Computed values

reaction HfF4* + Si* → HfF3* + SiF* on Si-terminated HfSi(210) (axes b < c < a) by rev-vdW-DF2 (remark: the saddle is only one stage's, and another may be higher; the barrier may be too low, as DFT didn't follow the whole path; DFT didn't follow the whole path) → Hf-F distance in the transition state (breaking bond) 3.51 Å, F-Si distance in the transition state (forming bond) 1.68 Å, magnitude of the transition state's imaginary frequency (rigid slab) 78 cm-1, net Bader charge on the adsorbate in the transition state -0.81 e, zero-point correction to the forward barrier -0.01 eV